Computed values

1. Hf8W (space group I4/mmm): PBEsol computed energy band gap 0.00 eV
2. SrGe₂I₆ (space group C2/m), +2% equibiaxial strain in (001): B3LYP computed energy band gap 3.32 eV
3. CaRh2O6 (space group P-31m): PBEsol+DMFT computed energy band gap 0.00 eV
4. Ge₃SiC (space group Ima2): TPSS computed energy band gap 0.00 eV
5. CuCo₃TiTa (space group R3m), [0001] axis strained uniaxially by +2.4%: HISS+SOC computed energy band gap 0.00 eV
6. AlPSe (space group P2₁/m): HSE06+D3 computed energy band gap 1.57 eV
7. SnTi₃ (space group Pmmn): PBEsol+DMFT computed energy band gap 0.00 eV
8. C5H12Cl2N2Pd (space group P212121), at 1.5 GPa: r2SCAN+rVV10 computed energy band gap 2.38 eV
9. Sn₃Zn₃Se₂Te₄ (space group C2/m): PBEsol computed energy band gap 0.00 eV
10. SnSb₂O₆ (space group C2/c), -2.4% biaxial (001) strain at constant perpendicular cell length: HSE06 computed energy band gap 0.50 eV
11. Ge₄Zn₂O₄Br₃Cl (space group P1): evGW0@r2SCAN computed energy band gap 3.74 eV
12. RuNiSmGe₂ (space group I-4m2), under an applied pressure of 1.5 GPa: HSE06 computed energy band gap 0.00 eV